First-principles data

r²SCAN predicts that a sheet of B3 Ga1 N2 P2 (uniaxial strain εyy = -2%, y in-plane and ⊥ shortest lattice vector) has an ionization potential (IP) of 5.37 eV.
HSE06 predicts that a sheet of Al2Si2P3Br3 (remark: doubtful) has an ionization potential (IP) of 6.64 eV.
rSCAN predicts that a sheet of In3GaTe4 (indium gallium telluride) (ε = +1.5% along the shortest lattice translation, zero transverse strain) has an ionization potential (IP) of 5.65 eV.
LDA gives a sheet of HfSn2S6 (hafnium tin sulfide) an ionization potential (IP) of 6.80 eV.
HSEsol gives a sheet of GeBiSbTe4 (+1.2% biaxial strain in its plane) (remark: doubtful) an ionization potential (IP) of 5.60 eV.
r2SCAN-L gives a sheet of Sn2SeTe (-2.4% biaxial strain in its plane) an ionization potential (IP) of 3.80 eV.
HSE06 predicts that a sheet of B2NP has an ionization potential (IP) of 6.15 eV.
PBEsol+U gives a sheet of Cl1 Cr1 O1 (uniaxial strain εyy = -0.5%, y in-plane and ⊥ shortest lattice vector) an ionization potential (IP) of 6.83 eV.